Computed values

PBEsol gives K3Re2OBr10 (I4/mmm) (remark: doubtful: the average over energy may be far from the value at the Fermi level itself, and can even change the other way) a density of states within about 0.4 eV of the Fermi level of 0.335 states/eV per atom and a spin polarisation near the Fermi level of -38.62 %.
PBEsol predicts that Nb4VCr2N7 (niobium vanadium chromium nitride) (C2/m) (remark: doubtful) has a density of states within about 0.4 eV of the Fermi level of 0.508 states/eV per atom, a spin polarisation near the Fermi level of -3.15 % and a largest spin moment on one atom of 1.773 μB.
revTPSS predicts that intermetallic Ta2NbCo9 (P-3m1) (P = 2.5 GPa) has a density of states within about 0.4 eV of the Fermi level of 0.918 states/eV per atom.
optB86b-vdW gives Th2Sb2SeS (P21/m) (at 3 GPa) a density of states within about 0.4 eV of the Fermi level of 0.580 states/eV per atom.
PBEsol gives intermetallic Ag7In5 (Imm2) (+0.8% uniaxial strain parallel to [100]) a density of states within about 0.4 eV of the Fermi level of 0.260 states/eV per atom and a uniaxial stress, positive in tension of 0.551 GPa.
PBE predicts that intermetallic ZrTaAl2 (P3m1) has a density of states within about 0.4 eV of the Fermi level of 0.795 states/eV per atom.
LDA predicts that W5HfSi9 (tungsten hafnium silicide) (Fmm2) has a density of states within about 0.4 eV of the Fermi level of 0.187 states/eV per atom.
PBE predicts that NbTi3O8 (niobium titanium oxide) (C2/m) (-1.2% uniaxial strain parallel to [100]) (remark: doubtful) has a density of states within about 0.4 eV of the Fermi level of 0.358 states/eV per atom and a spin polarisation near the Fermi level of 22.05 %.
PBEsol predicts that Co3Ni2Si10 (cobalt nickel silicide) (Immm) (under biaxial strain of -3% in the (100) plane) (remark: doubtful: the k-mesh, or the interpolation on it, may be too coarse) has a density of states within about 0.4 eV of the Fermi level of 0.215 states/eV per atom.
PBE gives MnO (I-4m2) (on the lattice of CoO) (remark: doubtful) a density of states within about 0.4 eV of the Fermi level of 0.076 states/eV per atom.
AM05+SOC predicts that CsCl-type MnHg (Pm-3m) has a density of states within about 0.4 eV of the Fermi level of 0.607 states/eV per atom and a largest spin moment on one atom of 3.798 μB. Experimentally, it has an ordered moment of 3.9 μB (for Mn, neutron diffraction).
PBE predicts that intermetallic Co3Ag2Cu (P3m1) (under biaxial strain of +1.6% in the (0001) plane) has a density of states within about 0.4 eV of the Fermi level of 0.855 states/eV per atom, a spin polarisation near the Fermi level of -61.41 %, a largest spin moment on one atom of 1.754 μB, an energy relative to the unstrained cell of 5.731 meV/atom and a mean in-plane stress, positive in tension of 4.018 GPa.
MS2 predicts that Zr3Al3C5 (zirconium aluminum carbide) (P63/mmc) (under biaxial strain of -3.6% in the (11-20) plane) has a density of states within about 0.4 eV of the Fermi level of 0.089 states/eV per atom, an energy relative to the unstrained cell of 48.40 meV/atom and a mean in-plane stress, positive in tension of -18.25 GPa.
r2SCAN predicts that CaCdPt5Zn5 (P3m1) has a density of states within about 0.4 eV of the Fermi level of 0.393 states/eV per atom.
PBEsol predicts that intermetallic NaYIr5Cu5 (Cmm2) has a density of states within about 0.4 eV of the Fermi level of 0.686 states/eV per atom.
PBE gives W3ReO12 (tungsten rhenium oxide) (P4/mmm) (remark: doubtful) a density of states within about 0.4 eV of the Fermi level of 0.119 states/eV per atom.
PBE gives NbMo2N3 (niobium molybdenum nitride) (P-3m1) a density of states within about 0.4 eV of the Fermi level of 0.443 states/eV per atom.
r2SCAN predicts that intermetallic BaSrPt10 (P6/mmm) has a density of states within about 0.4 eV of the Fermi level of 0.667 states/eV per atom.
PBE predicts that HfTi7Si8 (hafnium titanium silicide) (Pm) (under biaxial strain of -4.5% in the (001) plane) has a density of states within about 0.4 eV of the Fermi level of 0.417 states/eV per atom.
rSCAN gives Nb2VN3 (niobium vanadium nitride) (P-6m2) (under biaxial strain of +1.2% in the (0001) plane) a density of states within about 0.4 eV of the Fermi level of 0.180 states/eV per atom.
r2SCAN predicts that Mn2PBr (Cm) has a density of states within about 0.4 eV of the Fermi level of 0.201 states/eV per atom and a largest spin moment on one atom of 3.972 μB.
PBEsol gives tetragonal W5Si3 (+2% uniaxial strain parallel to [001]) a density of states within about 0.4 eV of the Fermi level of 0.578 states/eV per atom, an energy relative to the unstrained cell of 5.633 meV/atom and a uniaxial stress, positive in tension of 6.128 GPa.
PBEsol predicts that Cu2NiSe3 (copper nickel selenide) (P-6m2) (P = 1.5 GPa) has a density of states within about 0.4 eV of the Fermi level of 0.677 states/eV per atom.
PBEsol predicts that intermetallic WTaRh3Al7 (P312) (remark: doubtful) has a density of states within about 0.4 eV of the Fermi level of 0.666 states/eV per atom.
PBE+D3(BJ) predicts that Sb3B5N8 (P3m1) has a density of states within about 0.4 eV of the Fermi level of 0.077 states/eV per atom.
rev-vdW-DF2 gives Sn3NbS5Se3 (P3m1) a density of states within about 0.4 eV of the Fermi level of 0.453 states/eV per atom.
optB88-vdW predicts that TiNbS3Se (P3m1) has a density of states within about 0.4 eV of the Fermi level of 0.582 states/eV per atom.
r2SCAN predicts that VW3Ge2Si6 (Cm) has a density of states within about 0.4 eV of the Fermi level of 0.245 states/eV per atom.
r2SCAN predicts that PbHf3Se8 (lead hafnium selenide) (Cmmm) has a density of states within about 0.4 eV of the Fermi level of 0.394 states/eV per atom.
r2SCAN gives SnSi5C4Ge2 (P3m1) (+2.4% uniaxial strain parallel to [1-100]) a density of states within about 0.4 eV of the Fermi level of 0.136 states/eV per atom.
r2SCAN+rVV10 gives TiMo3S4Se4 (Pmm2) (+3% biaxial (010) strain at constant perpendicular cell length) (remark: doubtful: the average over energy may be far from the value at the Fermi level itself, and can even change the other way) a density of states within about 0.4 eV of the Fermi level of 0.302 states/eV per atom.
RPBE gives Sb2TaMoO8 (I-4) a density of states within about 0.4 eV of the Fermi level of 0.186 states/eV per atom and a largest spin moment on one atom of 0.690 μB.